Calculated properties

[r2SCAN+rVV10] rubidium tantalum chloride (RbTaCl6) [R-3m]: Ta–Cl nearest-neighbor distance = 2.35 Å, Rb–Cl nearest-neighbor distance = 3.50 Å